DFT results

| formula | case | theory | remark | isotropic hyperfine coupling constant A_iso of the 17O nucleus with the most spin density, charge state -1 [MHz] |
|---|---|---|---|---|
| interstitial O near the a-SiO2/a-InGaZnO4 interface | in a-InGaZnO4 4.7 Å from interface 1, nearest neighbours 1 Ga + 1 In + 1 O when q = +2, 2 Ga + 2 In when q = -2 | HSE06 hybrid DFT | one site in one model; this method missed its lab check | -45.8 |